First-principles data

cubic ZnS (100)/Ta3N5 (110) junction; r²SCAN+rVV10 with HSE06 band edges; Ev(ZnS) - Ev(Ta3N5): 0.56 eV; Ec(ZnS) - Ec(Ta3N5): 1.73 eV
Sb (0001) in contact with cubic perovskite-structured KTaO3 (110); r²SCAN+rVV10; equilibrium interface separation deq: 2.49 Å
bilayer CuTeBr; r²SCAN+rVV10 (remark: this method failed a lab check: normal stiffness); kn: 67.3 GPa/nm
P6/mmm VB2(10-11) on P63/m Si3N4(10-10); r²SCAN+rVV10; smallest cross-interface atomic separation: 1.54 Å; interfacial dipole shift: -0.68 eV
Fm-3m HfN(100) on P63mc AlN(10-10); r²SCAN+rVV10 with HSE06 band edges (remark: this method failed a lab check: a barrier's change between two metals on one substrate); Schottky barrier height for electrons: 2.28 eV; Schottky barrier height for holes: 3.36 eV
Nb on diamond(001); r2SCAN meta-GGA; interfacial energy: 3.26 J/m2
ScAl3 (100)/PbBr2 (001) stack; r²SCAN+rVV10 with HSE06 band edges (remark: this method failed a lab check: a barrier's change between two metals on one substrate); Schottky barrier height for holes: 3.03 eV
InGaP2 (112) [zincblende (110)] with a hexagonal La (0001) overlayer; r²SCAN+rVV10 (remark: this method failed a lab check: work of separation); work of separation (WoS): 2.26 J/m2
TaNi2Ga on AlGaN2(000-1); r2SCAN meta-GGA; interfacial energy: 1.20 J/m2
Nb (110) in contact with rock salt-structured BaO (110); r²SCAN+rVV10 with HSE06 band edges; Schottky barrier height for electrons: 0.00 eV
Sn(100) on Hf-ended SrHfO3(010) (orthorhombic perovskite structure); r²SCAN+rVV10 (remark: this method failed a lab check: a work of adhesion's change between two substrates); interfacial cleavage energy: 0.70 J/m2; interfacial work of adhesion (bounded above by 2γ of the metal): 0.70 J/m2; contact angle (CA): 80 deg
SrTiO3 (100) with a LuS (100) overlayer; r²SCAN+rVV10 (remark: this method failed a lab check: work of separation); work of separation (WoS): 3.02 J/m2
NiAs2 in contact with GaN (0001); r2SCAN meta-GGA; interfacial energy: 1.64 J/m2
1L-MoS2 contacted by VS2; r²SCAN+rVV10 with HSE06 band edges (remark: this method failed a lab check: a barrier's change between two contacts, against spectra); Schottky barrier height for electrons: 1.319 eV; Schottky barrier height for holes: 0.759 eV
1L-α-In2Se3 (octahedral In down) contacted by Ti3C2Cl2; r²SCAN+rVV10 with HSE06 band edges (remark: this method failed a lab check: a barrier's change between two contacts, against spectra); Schottky barrier height for electrons: -0.189 eV; Schottky barrier height for holes: 1.727 eV
Y deposited on a-HfO2; r2SCAN meta-GGA (remark: a learned potential made the glass; this method failed a lab check: effective work function on HfO₂); effective work function: 3.307 eV